Simulation summary

Within vdW-DF3-opt2, the (110) facet of Bi$_{2}$OSF$_{2}$ (Pmc2$_{1}$) (slab thickness = 10.3 Å) (remark: doubtful: it includes the strain energy of another functional's geometry) is found to have an E$_{surf}$ of 0.53 J/m^2.
The (110) facet of LiScIrSb (F$\bar{4}$3m) (slab thickness = 11.3 Å) was studied in HSE06 (remark: doubtful: it includes the strain energy of another functional's geometry), where its E$_{surf}$ equals 1.22 J/m^2.